Computed values

YScIn2N4 (R3m, No. 160) | DFT (PBEsol) | lowest optical-branch frequency at the BZ center (negative for an imaginary mode): 88.48 cm⁻¹ | average high-frequency dielectric constant: 10.00 | zero-frequency electronic refractive index (directional average): 3.162
AsP5 (Cm, No. 8) | HSE06+D3(BJ) | average volume per atom: 19 Å3/atom